Relaxed structures from a DFT study of a Ga vacancy near the interface of SiO2 on the polar faces of GaN

They can include metastable forms and reference structures, such as a clean host or a free molecule. Learned potentials proposed many of the starting structures, and made any amorphous part.

A periodic cell (Ga78H6N75O73Si33, charge +2, net moment 1 μB), relaxed in r2SCAN:
265
Lattice="11.4786 0 0 -0.4415 11.4701 0 0.483 -0.349 25.1699" pbc="T T T"
N 2.258 8.857 0.38
N 8.435 7.138 0.471
N 5.344 8.082 0.462
N 4.582 11.124 0.519
N 9.407 4.145 0.684
N 6.259 4.904 0.745
N 3.234 5.79 0.711
N 0.094 6.482 0.696
N 1.888 0.458 0.823
N 1.028 3.474 0.829
N 10.689 9.548 0.819
N 10.31 1.166 0.89
N 7.19 1.934 0.889
N 4.107 2.734 0.936
N 7.7 10.318 0.88
Ga 7.108 8.508 1.075
Ga 5.032 6.313 1.151
Ga 1.851 7.097 1.21
Ga 10.216 7.726 1.212
Ga 4.025 9.378 1.174
Ga 6.726 0.109 1.316
Ga 3.716 0.883 1.313
Ga 11.138 4.733 1.337
Ga 8.055 5.379 1.25
Ga 1.015 10.092 1.305
Ga 8.982 2.405 1.424
Ga 2.779 4.023 1.386
Ga 0.568 1.699 1.459
Ga 5.866 3.201 1.493
Ga 9.447 10.873 1.472
N 6.784 7.607 2.941
N 5.906 6.729 2.974
N 3.989 9.404 3.093
N 1.857 7.075 3.217
N 10.174 7.783 3.223
N 6.722 0.146 3.308
N 3.685 0.926 3.307
N 2.799 4.002 3.334
N 11.193 4.712 3.304
N 8.196 5.365 3.255
N 0.977 10.068 3.27
N 0.599 1.672 3.389
N 8.964 2.389 3.382
N 5.862 3.255 3.415
N 9.41 10.831 3.406
Ga 1.93 0.365 3.945
Ga 0.059 6.531 3.895
Ga 2.386 8.852 3.9
Ga 4.511 11.025 3.921
Ga 10.332 1.173 4.027
Ga 7.176 1.948 4.002
Ga 4.096 2.682 4.004
Ga 1.009 3.443 3.988
Ga 9.466 4.153 3.985
Ga 6.475 4.971 4.018
Ga 2.88 5.731 4.045
Ga 8.537 7.114 3.979
Ga 10.734 9.528 3.959
Ga 7.68 10.667 4.098
N 1.896 0.381 5.902
N 7.175 1.912 5.933
N 4.085 2.698 5.945
N 1.012 3.459 5.914
N 9.389 4.227 5.925
N 6.317 5.001 5.923
N 3.227 5.768 5.887
N 0.128 6.52 5.862
N 8.504 7.266 5.898
N 2.345 8.836 5.871
N 10.743 9.549 5.902
N 7.637 10.336 5.943
N 4.541 11.091 5.898
N 10.296 1.154 5.964
N 5.427 8.049 6.157
Ga 1.895 7.076 6.529
Ga 6.714 0.14 6.604
Ga 3.649 0.889 6.556
Ga 0.608 1.666 6.581
Ga 8.945 2.437 6.56
Ga 5.859 3.205 6.576
Ga 2.754 3.967 6.587
Ga 11.164 4.724 6.552
Ga 8.074 5.49 6.631
Ga 4.989 6.244 6.596
Ga 10.281 7.79 6.559
Ga 7.217 8.547 6.599
Ga 4.082 9.339 6.58
Ga 1.018 10.086 6.58
Ga 9.449 10.82 6.59
N 1.932 7.044 8.437
N 6.762 0.135 8.537
N 3.646 0.9 8.503
N 0.612 1.666 8.526
N 8.924 2.444 8.474
N 5.85 3.224 8.506
N 2.722 4.007 8.505
N 11.151 4.709 8.481
N 4.988 6.255 8.549
N 10.266 7.791 8.495
N 9.439 10.807 8.512
N 8.039 5.502 8.569
N 7.216 8.558 8.552
N 4.121 9.321 8.558
N 1.016 10.09 8.554
Ga 10.277 1.172 9.045
Ga 0.162 6.514 9.024
Ga 4.055 2.72 9.086
Ga 7.169 1.945 9.161
Ga 0.979 3.451 9.219
Ga 9.383 4.21 9.154
Ga 3.211 5.768 9.203
Ga 8.522 7.278 9.232
Ga 5.46 8.029 9.217
Ga 2.334 8.797 9.167
Ga 10.754 9.536 9.239
Ga 7.679 10.345 9.201
Ga 4.539 11.134 9.159
Ga 1.913 0.395 9.252
Ga 6.268 4.973 9.273
N 10.237 1.183 10.911
N 0.23 6.521 10.879
N 3.991 2.758 10.96
N 7.128 1.957 11.096
N 9.363 4.204 11.081
N 3.228 5.765 11.114
N 2.378 8.798 11.105
N 7.745 10.367 11.134
N 4.537 11.153 11.127
N 0.903 3.426 11.227
N 8.514 7.268 11.19
N 5.489 8.051 11.227
N 1.934 0.408 11.293
N 6.219 4.953 11.266
N 10.793 9.483 11.263
Ga 4.133 9.341 11.514
Ga 11.111 4.843 11.632
Ga 6.804 0.161 11.73
Ga 0.434 1.565 11.746
Ga 8.926 2.415 11.691
Ga 10.355 7.588 11.708
Ga 9.542 10.908 11.711
Ga 3.754 1.051 11.778
Ga 5.721 3.117 11.758
Ga 2.723 3.996 11.815
Ga 8.021 5.447 11.79
Ga 1.898 7 11.807
Ga 7.273 8.615 11.91
Ga 1.099 10.037 11.937
Ga 4.916 6.271 11.979
O 10.627 6.056 13.064
O 10.976 0.342 13.199
O 4.885 2.04 13.215
H 2.748 3.94 13.336
H 1.681 6.933 13.314
O 8.934 1.98 13.445
O 6.646 -0.178 13.46
O 8.185 5.304 13.572
O 7.41 8.927 13.697
O 1.473 9.783 13.673
O 4.796 6.403 13.791
Si 9.829 0.93 14.277
Si 9.605 5.585 14.262
Si 7.081 10.347 14.426
O 8.514 11.108 14.745
Si 4.966 2.432 14.827
O 6.061 3.65 14.863
O 3.14 8.085 14.921
O 3.57 10.649 14.947
O 10.152 4.249 14.954
Si 2.392 9.518 14.959
Si 3.924 6.685 15.13
O 3.513 2.913 15.336
O 2.822 5.485 15.316
O 9.628 6.84 15.28
O 10.582 1.685 15.485
O 5.453 1.207 15.746
O 0.986 3.503 15.681
O 6.112 10.241 15.732
Si 10.899 3.213 15.946
Si 2.496 4.026 15.937
O 7.372 5.858 16.027
Si 4.748 11.088 15.983
Si 6.778 4.33 16.159
O 1.542 9.634 16.313
Si 8.519 6.962 16.442
O 4.783 6.803 16.536
O 7.906 3.311 16.698
O 8.19 8.54 16.66
O 10.494 9.898 16.851
O 5.617 4.456 17.29
O 10.351 3.372 17.477
O 2.627 4.117 17.521
Si 0.488 9.634 17.508
Si 9.02 9.669 17.494
O 4.22 10.826 17.488
O 8.101 10.986 17.686
Si 5.265 5.947 17.851
O 9.118 6.485 17.868
Si 8.818 3.218 18.046
O 0.536 8.201 18.285
O 0.877 10.833 18.548
O 6.597 6.444 18.68
O 8.573 1.835 18.827
Si 2.74 4.887 18.918
O 4.06 5.835 18.917
Si 4.865 -0.15 19.016
Si 7.997 0.338 18.99
O 9.386 9.22 19.02
O 6.406 0.307 19.142
O 8.349 4.376 19.092
Si 8.127 5.982 19.051
O 1.452 5.829 19.193
O 3.969 1.18 19.285
Si 0.992 7.33 19.573
O 2.885 3.689 19.974
O 4.019 10.073 20.002
Si 1.171 -0.106 20.076
O 1.623 1.434 20.306
Si 3.105 2.127 20.286
O 2.261 8.068 20.253
O 8.13 11.1 20.343
Si 9.414 10.127 20.369
O 8.583 6.639 20.451
O 10.681 11.118 20.534
O 11.224 7.182 20.625
Si 2.858 9.411 20.926
O 1.674 10.501 21.062
Si 9.762 7.394 21.259
O 9.432 8.968 21.495
O 3.947 2.227 21.671
O 5.375 0.069 22.267
O 3.217 8.989 22.475
Si 4.83 1.482 22.771
O 9.683 6.748 22.785
O 5.772 8.951 23.145
O 11.068 4.554 23.518
O 6.944 6.525 23.537
O 1.084 7.637 23.462
O 6.057 2.233 23.557
O 9.734 2.198 23.611
O 4.909 4.444 23.551
O 2.3 5.012 23.601
O 1.102 1.211 23.74
O 8.384 4.456 23.665
O 4.245 6.897 23.652
Si 2.224 8.72 23.738
Ga 5.589 10.658 23.675
O 7.78 -0.298 23.838
O 9.905 10.606 23.845
O 3.699 0.997 23.914
Ga 6.614 3.989 23.914
Ga 0.73 5.898 23.879
Si 8.514 6.945 23.87
Si 5.704 7.575 23.87
O 8.289 8.557 23.907
O 1.542 10.201 23.86
Si 9.804 3.737 24.03
Si 3.76 5.394 24.045
Ga 10.838 0.865 24.066
Si 2.294 0.273 24.224
Si 8.441 10.113 24.237
H 7.646 1.566 25.031
H 1.515 3.073 24.974
H 11.124 9.33 24.973
H 4.678 2.407 25.09

A periodic cell (Ga78H6N75O73Si33, charge +2, net moment 1 μB), relaxed in r2SCAN:
265
Lattice="11.4786 0 0 -0.4415 11.4701 0 0.483 -0.349 25.1699" pbc="T T T"
N 2.291 8.841 0.409
N 8.434 7.184 0.487
N 5.403 8.014 0.532
N 4.596 11.096 0.576
N 9.374 4.177 0.705
N 6.233 4.901 0.747
N 3.217 5.758 0.7
N 0.09 6.485 0.703
N 1.889 0.454 0.849
N 10.709 9.557 0.84
N 10.311 1.178 0.914
N 7.184 1.938 0.897
N 1.014 3.473 0.854
N 7.716 10.34 0.86
N 4.104 2.715 0.967
Ga 4.084 9.317 1.048
Ga 8.01 5.425 1.25
Ga 4.998 6.257 1.249
Ga 1.849 7.064 1.231
Ga 10.221 7.733 1.238
Ga 7.146 8.535 1.188
Ga 3.721 0.866 1.329
Ga 11.117 4.739 1.35
Ga 1.035 10.084 1.308
Ga 6.752 0.119 1.351
Ga 8.975 2.425 1.431
Ga 2.77 4.01 1.421
Ga 0.566 1.701 1.494
Ga 5.867 3.204 1.518
Ga 9.452 10.881 1.498
N 8.05 5.503 3.243
N 1.861 7.048 3.226
N 10.147 7.79 3.239
N 6.781 8.445 3.223
N 4.372 9.046 3.193
N 6.752 0.156 3.323
N 3.723 0.823 3.325
N 11.144 4.726 3.31
N 5.06 6.666 3.255
N 1.091 10.03 3.28
N 0.599 1.67 3.42
N 8.95 2.44 3.383
N 5.854 3.282 3.437
N 2.82 4.033 3.363
N 9.376 10.799 3.426
N 5.395 8.061 3.458
Ga 0.065 6.527 3.903
Ga 1.932 0.36 3.969
Ga 10.282 1.161 4.026
Ga 7.185 1.95 4.01
Ga 4.096 2.672 4.003
Ga 1.015 3.489 3.992
Ga 9.378 4.238 3.965
Ga 6.333 5.085 3.998
Ga 3.204 5.853 3.957
Ga 8.41 7.246 3.956
Ga 2.397 8.749 3.951
Ga 10.749 9.526 3.951
Ga 7.561 10.333 3.992
Ga 4.614 11.039 3.986
N 1.906 0.369 5.911
N 7.158 1.931 5.938
N 4.081 2.674 5.941
N 1.009 3.473 5.915
N 9.356 4.257 5.908
N 6.268 5.078 5.923
N 3.271 5.806 5.883
N 0.106 6.534 5.865
N 8.427 7.308 5.896
N 2.425 8.809 5.888
N 10.766 9.55 5.893
N 7.594 10.281 5.924
N 4.568 11.014 5.924
N 10.278 1.152 5.962
Ga 8.936 2.454 6.546
Ga 11.144 4.731 6.537
Ga 1.895 7.037 6.52
Ga 10.241 7.802 6.546
Ga 6.753 0.139 6.593
Ga 3.66 0.861 6.567
Ga 0.601 1.669 6.567
Ga 5.842 3.243 6.565
Ga 2.768 3.998 6.558
Ga 8.043 5.517 6.614
Ga 4.996 6.38 6.642
Ga 7.081 8.53 6.64
Ga 4.209 9.215 6.63
Ga 1.044 10.072 6.587
Ga 9.413 10.801 6.551
N 1.924 7.042 8.432
N 6.763 0.139 8.53
N 3.651 0.892 8.504
N 0.61 1.663 8.512
N 8.919 2.451 8.461
N 5.844 3.238 8.497
N 2.722 4.012 8.487
N 11.139 4.711 8.467
N 10.249 7.794 8.484
N 1.022 10.081 8.55
N 9.429 10.802 8.487
N 8.027 5.509 8.559
N 4.986 6.283 8.58
N 7.183 8.556 8.579
N 4.134 9.305 8.582
Ga 10.27 1.169 9.021
Ga 0.15 6.518 9.01
Ga 7.163 1.952 9.147
Ga 4.05 2.725 9.075
Ga 9.373 4.216 9.141
Ga 1.91 0.393 9.244
Ga 0.975 3.454 9.195
Ga 3.203 5.768 9.206
Ga 8.51 7.279 9.23
Ga 2.335 8.788 9.172
Ga 10.746 9.537 9.222
Ga 7.676 10.346 9.199
Ga 4.546 11.128 9.161
Ga 6.263 4.981 9.272
Ga 5.456 8.028 9.294
N 10.231 1.181 10.89
N 0.222 6.523 10.867
N 3.986 2.76 10.951
N 7.122 1.958 11.085
N 9.354 4.206 11.07
N 3.22 5.764 11.119
N 2.373 8.796 11.108
N 7.74 10.367 11.133
N 4.534 11.152 11.13
N 0.897 3.428 11.207
N 8.506 7.269 11.19
N 1.929 0.408 11.283
N 6.213 4.955 11.266
N 5.479 8.056 11.281
N 10.789 9.485 11.25
Ga 4.12 9.348 11.544
Ga 11.104 4.843 11.616
Ga 6.802 0.164 11.728
Ga 0.427 1.568 11.725
Ga 8.922 2.415 11.675
Ga 10.349 7.589 11.698
Ga 9.539 10.91 11.698
Ga 3.748 1.054 11.767
Ga 5.716 3.118 11.75
Ga 2.712 3.994 11.809
Ga 8.016 5.447 11.79
Ga 1.886 6.998 11.809
Ga 7.275 8.618 11.925
Ga 1.092 10.038 11.931
Ga 4.908 6.261 11.995
O 10.622 6.054 13.053
O 10.974 0.344 13.185
O 4.884 2.046 13.21
H 2.723 3.924 13.331
H 1.658 6.931 13.313
O 8.936 1.985 13.431
O 6.647 -0.18 13.459
O 8.183 5.304 13.572
O 7.423 8.932 13.71
O 1.483 9.79 13.667
O 4.803 6.366 13.808
Si 9.831 0.936 14.265
Si 9.606 5.584 14.257
Si 7.086 10.354 14.429
O 8.517 11.119 14.745
Si 4.968 2.437 14.821
O 6.068 3.649 14.862
O 10.155 4.248 14.949
O 3.165 8.087 14.895
O 3.572 10.651 14.95
Si 2.402 9.513 14.951
Si 3.93 6.681 15.137
O 3.518 2.923 15.334
O 2.817 5.495 15.338
O 9.634 6.835 15.279
O 10.588 1.687 15.473
O 5.452 1.211 15.742
O 0.99 3.504 15.685
O 6.117 10.249 15.735
Si 10.903 3.214 15.941
Si 2.498 4.027 15.943
O 7.377 5.857 16.031
Si 4.751 11.094 15.982
Si 6.782 4.329 16.158
O 1.553 9.602 16.309
Si 8.527 6.958 16.441
O 4.787 6.809 16.545
O 7.908 3.309 16.7
O 8.198 8.537 16.656
O 10.508 9.89 16.851
O 5.62 4.457 17.288
O 10.355 3.369 17.473
O 2.629 4.103 17.53
Si 0.5 9.612 17.505
Si 9.032 9.663 17.489
O 4.222 10.833 17.488
O 8.117 10.984 17.683
Si 5.273 5.947 17.854
O 9.123 6.485 17.87
Si 8.823 3.215 18.045
O 0.534 8.179 18.283
O 0.903 10.805 18.547
O 6.604 6.44 18.688
O 8.581 1.832 18.827
Si 2.751 4.877 18.923
O 4.066 5.831 18.919
Si 4.879 -0.154 19.017
Si 8.012 0.332 18.988
O 9.392 9.209 19.015
O 6.421 0.294 19.142
O 8.357 4.372 19.093
Si 8.136 5.979 19.056
O 1.461 5.814 19.204
O 3.99 1.177 19.304
Si 0.996 7.316 19.574
O 2.908 3.683 19.984
O 4.032 10.064 20
Si 1.185 -0.117 20.068
O 2.263 8.069 20.244
O 1.626 1.427 20.286
Si 3.108 2.119 20.292
O 8.144 11.093 20.341
Si 9.426 10.118 20.363
O 8.597 6.628 20.459
O 10.695 11.106 20.52
O 11.238 7.169 20.638
Si 2.867 9.405 20.917
O 1.691 10.504 21.069
Si 9.774 7.384 21.268
O 9.451 8.961 21.489
O 3.916 2.204 21.699
O 5.37 0.06 22.273
O 3.232 8.968 22.464
Si 4.822 1.472 22.787
O 9.695 6.757 22.806
O 5.741 8.945 23.267
O 4.906 4.44 23.52
O 11.056 4.555 23.54
O 6.979 6.531 23.546
O 1.102 7.635 23.491
O 6.043 2.217 23.58
O 9.746 2.197 23.646
O 2.299 5.021 23.573
O 8.362 4.418 23.657
O 4.266 6.886 23.706
Si 2.25 8.71 23.731
Ga 5.621 10.678 23.676
O 7.796 -0.269 23.827
O 1.122 1.204 23.753
O 9.926 10.621 23.846
O 3.72 0.97 23.949
Ga 6.6 3.979 23.929
Ga 0.73 5.891 23.89
Si 8.53 7.005 23.887
Si 5.734 7.535 23.923
O 8.29 8.601 23.866
O 1.577 10.189 23.886
Si 9.787 3.742 24.048
Ga 10.857 0.874 24.092
Si 3.758 5.373 24.051
Si 2.305 0.266 24.25
Si 8.457 10.141 24.24
H 7.636 1.569 25.04
H 1.508 3.068 24.999
H 11.144 9.34 24.993
H 4.674 2.383 25.12

A periodic cell (Ga78H6N75O73Si33, charge +3), relaxed in r2SCAN:
265
Lattice="11.4786 0 0 -0.4415 11.4701 0 0.483 -0.349 25.1699" pbc="T T T"
N 2.255 8.855 0.384
N 8.436 7.135 0.474
N 5.344 8.083 0.462
N 4.582 11.125 0.521
N 9.407 4.145 0.691
N 3.233 5.79 0.716
N 0.094 6.482 0.701
N 1.888 0.458 0.826
N 1.028 3.475 0.834
N 6.259 4.905 0.751
N 10.688 9.547 0.824
N 10.31 1.166 0.893
N 7.189 1.935 0.893
N 4.108 2.735 0.941
N 7.7 10.32 0.882
Ga 7.115 8.508 1.067
Ga 4.024 9.375 1.138
Ga 5.032 6.311 1.151
Ga 1.85 7.093 1.212
Ga 10.216 7.724 1.215
Ga 6.729 0.11 1.315
Ga 3.715 0.885 1.308
Ga 11.137 4.732 1.341
Ga 8.055 5.379 1.254
Ga 1.011 10.094 1.301
Ga 8.983 2.405 1.426
Ga 2.779 4.023 1.389
Ga 0.567 1.701 1.459
Ga 5.867 3.203 1.498
Ga 9.447 10.874 1.473
N 6.787 7.615 2.939
N 5.905 6.743 2.979
N 3.951 9.443 3.077
N 1.863 7.074 3.226
N 10.176 7.783 3.229
N 6.725 0.144 3.312
N 3.686 0.921 3.31
N 2.799 3.999 3.341
N 11.193 4.712 3.312
N 8.193 5.369 3.261
N 0.979 10.071 3.273
N 0.6 1.673 3.393
N 8.966 2.39 3.387
N 5.862 3.256 3.422
N 9.413 10.832 3.41
Ga 0.058 6.53 3.901
Ga 2.365 8.845 3.916
Ga 4.524 11.045 3.94
Ga 1.927 0.369 3.95
Ga 10.332 1.174 4.031
Ga 7.18 1.951 4.006
Ga 4.099 2.685 4.01
Ga 1.008 3.444 3.993
Ga 9.464 4.156 3.988
Ga 6.473 4.976 4.025
Ga 8.535 7.117 3.985
Ga 10.731 9.526 3.965
Ga 2.882 5.726 4.055
Ga 7.685 10.665 4.106
N 1.897 0.382 5.908
N 7.175 1.914 5.938
N 1.012 3.459 5.922
N 9.39 4.229 5.933
N 6.315 5.004 5.932
N 3.223 5.766 5.899
N 0.126 6.522 5.872
N 8.501 7.269 5.904
N 2.346 8.836 5.883
N 10.743 9.551 5.909
N 4.541 11.091 5.907
N 10.296 1.154 5.97
N 4.085 2.696 5.952
N 7.637 10.336 5.951
N 5.421 8.049 6.104
Ga 1.893 7.074 6.53
Ga 6.72 0.141 6.607
Ga 3.65 0.887 6.561
Ga 0.606 1.667 6.584
Ga 8.946 2.438 6.562
Ga 5.861 3.21 6.577
Ga 2.757 3.967 6.588
Ga 11.164 4.725 6.554
Ga 8.072 5.494 6.632
Ga 4.997 6.279 6.579
Ga 10.274 7.793 6.561
Ga 7.179 8.54 6.59
Ga 4.109 9.315 6.572
Ga 1.018 10.088 6.583
Ga 9.445 10.819 6.593
N 6.765 0.138 8.542
N 3.646 0.904 8.509
N 0.613 1.67 8.532
N 8.927 2.447 8.479
N 5.853 3.226 8.511
N 2.723 4.008 8.515
N 11.154 4.713 8.492
N 1.93 7.049 8.45
N 10.269 7.794 8.503
N 9.441 10.812 8.518
N 8.041 5.505 8.574
N 4.986 6.258 8.56
N 7.219 8.563 8.558
N 4.119 9.326 8.572
N 1.015 10.096 8.56
Ga 10.278 1.175 9.048
Ga 0.157 6.517 9.02
Ga 4.062 2.72 9.082
Ga 7.173 1.946 9.162
Ga 0.979 3.451 9.218
Ga 9.383 4.212 9.156
Ga 3.214 5.769 9.18
Ga 8.521 7.284 9.231
Ga 5.466 8.035 9.21
Ga 2.335 8.81 9.158
Ga 10.752 9.542 9.239
Ga 7.681 10.345 9.202
Ga 4.544 11.14 9.158
Ga 1.914 0.401 9.255
Ga 6.274 4.974 9.27
N 10.242 1.189 10.915
N 0.239 6.529 10.887
N 3.998 2.761 10.96
N 7.134 1.96 11.099
N 9.374 4.208 11.086
N 3.241 5.772 11.124
N 2.386 8.814 11.111
N 7.749 10.371 11.14
N 4.545 11.161 11.127
N 0.912 3.432 11.245
N 8.523 7.27 11.194
N 5.496 8.054 11.228
N 1.939 0.418 11.3
N 6.229 4.954 11.268
N 10.796 9.49 11.265
Ga 4.152 9.353 11.516
Ga 11.114 4.846 11.643
Ga 6.811 0.168 11.735
Ga 8.931 2.419 11.697
Ga 1.909 7.021 11.748
Ga 10.355 7.602 11.714
Ga 9.543 10.915 11.715
Ga 3.762 1.051 11.781
Ga 0.433 1.565 11.76
Ga 5.732 3.119 11.761
Ga 2.735 3.99 11.787
Ga 8.031 5.451 11.79
Ga 7.281 8.618 11.913
Ga 1.093 10.056 11.937
Ga 4.947 6.279 11.976
O 10.659 6.066 13.078
O 10.981 0.348 13.204
O 4.891 2.034 13.21
H 2.792 3.992 13.324
H 1.742 6.959 13.293
O 8.925 1.97 13.447
O 6.194 11.264 13.458
O 8.208 5.303 13.568
O 7.405 8.91 13.703
O 1.457 9.777 13.672
O 4.811 6.399 13.787
Si 9.824 0.925 14.282
Si 9.622 5.586 14.27
Si 7.082 10.33 14.431
O 8.514 11.095 14.733
Si 4.969 2.422 14.823
O 6.058 3.644 14.86
O 10.169 4.244 14.948
O 3.096 8.048 14.869
O 3.577 10.61 14.943
Si 2.379 9.506 14.954
Si 3.913 6.665 15.107
O 2.8 5.46 15.239
O 3.506 2.903 15.312
O 9.633 6.838 15.286
O 10.566 1.677 15.496
O 5.44 1.191 15.738
O 0.984 3.472 15.685
O 6.113 10.232 15.737
Si 2.486 4.011 15.916
Si 10.891 3.203 15.954
O 7.359 5.868 16.013
Si 4.744 11.072 15.987
Si 6.776 4.335 16.154
O 1.543 9.606 16.313
Si 8.514 6.964 16.439
O 4.739 6.785 16.525
O 7.907 3.321 16.692
O 8.189 8.542 16.653
O 10.497 9.89 16.847
O 5.609 4.46 17.279
O 10.345 3.377 17.481
O 2.643 4.171 17.488
Si 0.485 9.621 17.512
Si 9.023 9.667 17.492
O 4.209 10.812 17.486
O 8.109 10.989 17.679
Si 5.256 5.945 17.85
O 9.108 6.482 17.863
Si 8.809 3.222 18.048
O 0.532 8.187 18.284
O 0.881 10.82 18.545
O 6.588 6.452 18.664
O 8.562 1.837 18.821
Si 2.738 4.894 18.913
O 4.058 5.843 18.923
Si 4.865 -0.165 19.016
Si 7.998 0.335 18.983
Si 8.117 5.985 19.049
O 9.386 9.216 19.017
O 6.406 0.292 19.127
O 8.332 4.378 19.091
O 1.446 5.822 19.199
O 3.971 1.164 19.288
Si 0.984 7.324 19.578
O 2.887 3.672 19.937
O 4.023 10.057 20.001
Si 1.171 -0.113 20.073
O 1.62 1.428 20.298
Si 3.103 2.116 20.279
O 2.253 8.063 20.256
O 8.13 11.101 20.337
O 8.57 6.643 20.448
Si 9.411 10.125 20.367
O 10.682 11.109 20.531
O 11.214 7.179 20.626
Si 2.857 9.404 20.924
O 1.679 10.501 21.061
Si 9.752 7.393 21.258
O 9.422 8.967 21.495
O 3.936 2.232 21.669
O 5.368 0.076 22.258
O 3.215 8.985 22.475
Si 4.823 1.489 22.768
O 9.678 6.745 22.783
O 5.768 8.951 23.144
O 11.067 4.552 23.524
O 6.94 6.522 23.54
O 1.079 7.637 23.468
O 6.053 2.233 23.556
O 9.726 2.197 23.621
O 4.907 4.443 23.558
O 2.297 5.011 23.606
O 1.1 1.212 23.744
O 8.383 4.462 23.675
O 4.242 6.896 23.657
Si 2.22 8.719 23.735
Ga 5.594 10.662 23.657
O 7.78 -0.299 23.84
O 9.906 10.604 23.848
O 3.699 0.997 23.916
Ga 6.614 3.989 23.912
Ga 0.727 5.896 23.881
Si 8.512 6.938 23.871
Si 5.702 7.573 23.865
O 8.283 8.553 23.916
O 1.542 10.201 23.865
Si 9.803 3.737 24.036
Si 3.758 5.393 24.048
Ga 10.836 0.865 24.066
Si 2.293 0.274 24.224
Si 8.442 10.111 24.237
H 7.647 1.569 25.035
H 1.516 3.076 24.979
H 11.122 9.329 24.977
H 4.68 2.409 25.094
